gaseous GeHF3 was studied in PBE0-D3(BJ), where its Ge-H distance (centre to ligand) equals 1.507 Å, its Ge-F distance (centre to ligand) equals 1.702 Å, its intrinsic atomic orbital charge on the central Ge equals 1.69 e and its Bader charge on the central Ge equals 2.37 e.

the intermediate in the aqueous oxidation of the Ge-H bond of GeH(GeH3)F-H (a cluster model of germanium) by H2O2 (3 further explicit waters, etchant at 1 mol/L, multistep oxidation; at this point: adduct) was studied in B3LYP-D4/C-PCM, where its Ge-H distance (bond to the leaving group) equals 1.540 Å, its Ge-O distance (new bond) equals 2.023 Å and its angle between the new bond and the bond to the leaving group equals 95 degrees.

gaseous GeH(NH2)2⁺ (singlet, cation of: diamidohydridogermanium) was studied in ωB97X-D3(BJ), where its Ge-H distance (center to ligand) equals 1.507 Å, its Ge-N distance (center to ligand) equals 1.738 Å, its H-Ge-N angle equals 121 degrees and its N-Ge-N angle equals 119 degrees.

gaseous GeH3Et (name: ethylgermane) was studied in ωB97X-D3(BJ), where its Ge-H distance (center to ligand) equals 1.538 Å, its Ge-C distance (center to ligand) equals 1.956 Å, its smallest C-Ge-H angle equals 110 degrees, its largest C-Ge-H angle equals 111 degrees, its smallest H-Ge-H angle equals 108 degrees and its largest H-Ge-H angle equals 109 degrees.

solution-phase GeH$_{3}$-H (in H2O) (pre-attack state, target bond denoted by the dash) was studied in B3LYP-D4/C-PCM, where its Ge-H distance (bond to the leaving group) equals 1.539 Å.

Within ωB97X-D3(BJ), gaseous GeHMeCl2 (name: dichloro(methyl)germane) is found to have a Ge-H distance (center to ligand) of 1.527 Å, a Ge-C distance of 1.927 Å, a Ge-Cl distance (center to ligand) of 2.143 Å, a C-Ge-Cl angle of 109 degrees, a C-Ge-H angle of 117 degrees and a Cl-Ge-Cl angle of 107 degrees.

Within B3LYP-D4/C-PCM, the second transition state in the aqueous cleavage of the Ge-H bond of Ge(SiH3)F2-H (a cluster model of SiGe) by water (3 further explicit waters, in pure water, associative path; at this point: Ge-H breaks and H transfer) is found to have a Ge-H distance (bond to the leaving group) of 1.868 Å and a magnitude of the imaginary frequency of 632 cm-1.

gaseous GeHMe2Cl (name: chlorodimethylgermane) was studied in ωB97X-D3(BJ), where its Ge-H distance (center to ligand) equals 1.536 Å, its Ge-C distance (center to ligand) equals 1.940 Å, its Ge-Cl distance equals 2.169 Å, its C-Ge-C angle equals 113 degrees, its smallest C-Ge-Cl angle equals 106 degrees and its largest C-Ge-Cl angle equals 107 degrees.

gaseous GeHCl2 (name: dichlorogermyl radical) was studied in ωB97X-D3(BJ), where its Ge-H distance equals 1.548 Å, its Ge-Cl distance (center to ligand) equals 2.144 Å, its Cl-Ge-Cl angle equals 108 degrees and its Cl-Ge-H angle equals 108 degrees.

gaseous GeH(CF3)⁻ (doublet, anion of: hydrido(trifluoromethyl)germanium) was studied in ωB97X-D3(BJ), where its Ge-H distance equals 1.606 Å, its Ge-C distance equals 2.083 Å and its C-Ge-H angle equals 90 degrees.

gaseous GeHMe2Cl⁺ (doublet, cation of: chlorodimethylgermane) was studied in ωB97X-D3(BJ), where its Ge-H distance (center to ligand) equals 1.523 Å, its shortest Ge-C distance (center to ligand) equals 1.915 Å, its longest Ge-C distance (center to ligand) equals 2.303 Å, its Ge-Cl distance equals 2.085 Å, its C-Ge-C angle equals 102 degrees and its smallest C-Ge-Cl angle equals 97 degrees.

gaseous GeHBr⁻ (doublet, anion of: bromogermylene) was studied in ωB97X-D3(BJ), where its Ge-H distance equals 1.610 Å, its Ge-Br distance equals 2.505 Å and its Br-Ge-H angle equals 92 degrees.

gaseous GeH3(OSiMe3) was studied in PBE0-D3(BJ), where its Ge-H distance (centre to ligand) equals 1.532 Å, its Ge-O distance (centre to ligand) equals 1.764 Å, its intrinsic atomic orbital charge on the central Ge equals 0.75 e and its Bader charge on the central Ge equals 1.70 e.

Within B3LYP-D4/C-PCM, the second transition state in the aqueous cleavage of the Ge-H bond of Ge(SiH3)(OH)2-H (a cluster model of SiGe) by HF2⁻ (3 further explicit waters, etchant at 1 mol/L, associative path; at this point: Ge-H breaks and H transfer) is found to have a Ge-H distance (bond to the leaving group) of 1.917 Å and a magnitude of the imaginary frequency of 423 cm-1.

the second transition state in the aqueous cleavage of the Ge-H bond of Ge(OH)3-H by F⁻ (3 further explicit waters, etchant at 1 mol/L, associative path; at this point: Ge-H breaks) was studied in B3LYP-D4/C-PCM, where its Ge-H distance (bond to the leaving group) equals 2.847 Å and its magnitude of the imaginary frequency equals 297 cm-1.

Within B3LYP-D4/C-PCM, the transition state in the aqueous oxidation of the Ge-H bond of GeH(GeH3)2-H (a cluster model of germanium) by HO2⁻ (6 further explicit waters, etchant at 1 mol/L, one-step oxidation; at this point: Ge-O forms, H-O forms, Ge-H breaks and O-O breaks) is found to have a Ge-H distance (bond to the leaving group) of 1.657 Å, a magnitude of the imaginary frequency of 761 cm-1, a Ge-O distance (forming bond) of 2.882 Å and an angle between the forming bond and the bond to the leaving group of 10 degrees.

Within B3LYP-D4/C-PCM, the intermediate in the aqueous cleavage of the Ge-H bond of GeH(SiH3)F-H (a cluster model of SiGe) by HF (3 further explicit waters, etchant at 1 mol/L, associative path; at this point: adduct) is found to have a Ge-H distance (bond to the leaving group) of 1.535 Å.

Within ωB97X-D3(BJ), gaseous GeHI2⁻ (singlet, anion of: diiodogermyl radical) is found to have a Ge-H distance of 1.593 Å, a Ge-I distance (center to ligand) of 2.662 Å, a smallest H-Ge-I angle of 91 degrees, a largest H-Ge-I angle of 92 degrees and a I-Ge-I angle of 99 degrees.